RPBE predicts that a single Cu adatom at a close-packed step, with W in every second site of its edge, of Cu(100) (remark: the same calculation in r2SCAN+rVV10 missed its lab check on barriers; the added element's arrangement is assumed) has an energy barrier for adatom hops across the upper terrace of 0.540 eV, an activation energy for adatom hopping along the foot of the step of 0.235 eV, a step-edge crossing barrier for a downward hop, referenced to the adatom at the upper edge of 0.471 eV, an ES barrier for descent by hopping, E_saddle(step) − E_saddle(terrace) of -0.406 eV, an exchange barrier for interlayer transport down the step, measured from the upper-edge site of 0.209 eV and an excess energy of the exchange-descent transition state over the terrace-diffusion transition state of -0.667 eV.
r2SCAN+rVV10 gives a 2-atom Au cluster on the bare GaN(10-10) surface (unreacted with the surface) (remark: this method missed its lab check) an energy of the heaped or upright form less the flat-lying form of 0.84 eV.
DFT-r2SCAN gives an O atom (bonded to 2 In, 1 Ga and 1 Zn; 3.61 Å from the defect) at interstitial H (charge -1; as a hydroxyl; nearest metals Zn at 2.3 Å, Zn at 2.6 Å, Zn at 2.6 Å, In at 2.7 Å and Ga at 3.0 Å) in amorphous phase of In-Ga-Zn-O with 5:1:3 cation stoichiometry (remark: not checked against measurements; a learned potential made the glass; it may ionize in a larger cell; metals trap two of the electrons, and in HSE06 such forms are almost never as stable as charge +1; without the cell's charged background, about 0.2 eV higher per unit of positive charge; with the core hole its sign may differ) an O 1s binding energy shift without final-state effects, relative to the O average in the defect-free film of 0.91 eV and an O 1s binding energy shift in the initial-state approximation, relative to the same atom without the defect of -0.26 eV.
rev-vdW-DF2//r2SCAN+rVV10 predicts that GaEt3 adsorbed on hydroxylated monoclinic HfO2(-111), with 2.3 terminal OH, 2.3 bridging OH and 2.3 H2O per nm² (coverage 0.76 per nm², intact) (remark: not checked against measurements; a bond of the surface opens) has an electronic adsorption energy ΔE_ads, exothermic negative of -0.95 eV.
DFT-r2SCAN gives S migration by the interstitial mechanism in IrAl in Pm-3m (remark: not checked against measurements; the real crystal is probably full of vacancies, unlike this ideal one; the small cell strains the interstitial, raising its energy; the small cell strains the saddle, raising its energy) an E_m (3D diffusion, without ZPE) of 0.76 eV and an activation barrier for 3D migration including zero-point vibrational energy of 0.75 eV.
DD-r2SCAN gives Si on Ga's site next to a vacancy of In in InGaZnO4 in P2/m (with its cations ordered, in its lowest form at each charge) (remark: not checked against measurements) a lowest principal elastic dipole moment at charge -2 and E_F = E_v (positive sign: defect expands the lattice) of -6.7 eV, a middle of the three eigenvalues of the elastic dipole P, charge state q = -2, Fermi level pinned at the VBM, P > 0 for expansion of -5.3 eV and a largest principal value of the elastic dipole tensor in charge state -2 with the Fermi level at the VBM (positive for lattice expansion) of -0.3 eV.
r2SCAN+rVV10 gives the etch step (*C)3Si(OH) + HBr(g) → (*C)2SiBr(OH) + *CH (HBr breaking the Si-C back bond) on 4H-SiC(0001), with one OH on each top Si atom (0.98 nm² cell) (remark: on the hexagonally stacked one of this polytype's two terraces) an equilibrium length of the product's new Si-Br bond of 2.31 Å and an equilibrium length of the product's new C-H bond of 1.09 Å.
ωB97M-V/SMD//B3LYP-D4 gives the rupture of the Si–O bond of SiF₃-OB(OH)₂ (a molecular model of borosilicate glass) by the OH⁻ anion in water (3 further explicit waters, etchant at 1 mol/L, associative path) (remark: this method missed its lab check) a ΔG‡ at 25 °C (maximum rise in G from the reactants or any prior minimum) of 64.1 kJ/mol and a log10(k_Eyring/s⁻¹) per bond at 25 °C with 1 mol/L etchant of 1.6.
r2SCAN with a full core hole gives an O atom (neighbours Ga at 1.88 Å (which has 4 O), Zn at 1.94 Å (4 O), Ga at 2.07 Å (5 O)) in amorphous phase of In-Ga-Zn-O with 3:1:2 cation stoichiometry (defect-free, quenched sample 4, 1 eV broadening, energy scale calibrated to ZnO's measured peak) (remark: not checked against measurements; a learned potential made the glass) an O K-edge absorption intensity at the top of peak 1 of 4 (as a cross section) of 1.22 Mb, an O K-edge XAS peak cross-section (peak 2 of 4) of 0.74 Mb, an O K-edge XANES peak cross-section (peak 3 of 4) of 0.41 Mb and an O K-edge NEXAFS peak height (absolute cross section, 4th of 4 peaks) of 0.46 Mb.
PBEsol on HSE06 geometries gives Cu at an interstitial site (Cuᵢ) in zinc-blende Si₀.₅Ge₀.₅ in F-43m, #216 (an ordered alloy, charge 0, spin 1/2, about Td symmetry, nucleus: Ge with 4 Si at 2.40 to 2.41 Å, 4.86 Å from the atom with the most spin, mean of 4 alike) (remark: probably depends on the cell's size; the isotropic part lacks core polarization) an isotropic component of the germanium-73 hyperfine tensor of -29.4 MHz and an anisotropic ⁷³Ge hyperfine coupling constant b (A∥ = a + 2b) of -0.77 MHz.
DFT-r2SCAN gives a free-standing 1.88 nm thick (110) film of Nb in Im-3m (8 atomic layers) a density of states at the Fermi level of 1.31 states/(eV atom).
r2SCAN + Boltzmann transport with a constant relaxation time gives LiAuSn in P6₃/mmc, #194 (r2SCAN structure) (remark: this method missed its lab check on Hall coefficients for a constant mean free path) an ordinary Hall coefficient for B ∥ a and ω_cτ ≪ 1 at 295 K (R_H < 0 for electrons) of 1.57 ×10⁻¹⁰ m³/C, a R_H (ordinary, B → 0, B ∥ c, T = 295 K, negative if electron-like) of 4.71 ×10⁻¹⁰ m³/C and an ordinary Hall effect (OHE) coefficient averaged over orientations at 295 K (weak field, negative for electrons) of 2.62 ×10⁻¹⁰ m³/C.
PW6B95-D3(BJ)//ωB97X-D3(BJ) predicts that the product complex for the gas-phase ligand-exchange reaction Nb(CH₃)₃Cl₂ + Al(CH₃)₃ → Nb(CH₃)₄Cl + Al(CH₃)₂Cl (singlet) (remark: not checked against measurements) has an enthalpy at 298 K with respect to the infinitely separated reactants of -70.9 kJ/mol.
rev-vdW-DF2 predicts that CNH2 adsorbed on Ir(111) has a shortest C-Ir distance (adsorbate C, surface Ir) of 2.00 Å, a length of the C–N bond in the adsorbed state of 1.35 Å and a length of the N–H bond in the adsorbed state of 1.02 Å.
PBEsol + transition-state theory with r2SCAN vibrations gives the Al adatom on Al/Cu-terminated D513 Cu2Al3(11-20) (ideal cut) (remark: the same calculation in r2SCAN missed its lab check on pure metals' adatoms; this ideal face wouldn't be stable in equilibrium) a log10 of the single-defect diffusivity transverse to [001] in cm² s⁻¹ at 300 °C of -12.5.
optB88-vdW//rev-vdW-DF2 gives the cleavage of the bond to H in SiHN(C(CH₃)(NCH(CH₃)₂))(CH(CH₃)₂)* yielding SiN(C(CH₃)(NCH(CH₃)₂))(CH(CH₃)₂)* and one H adatom on the Ni-terminated δ-Ni₂Si(100) slab (bulk axes b < a < c) (remark: not checked against measurements; the surface itself rearranges) a ΔE_rxn (species adsorbed separately) of -0.18 eV.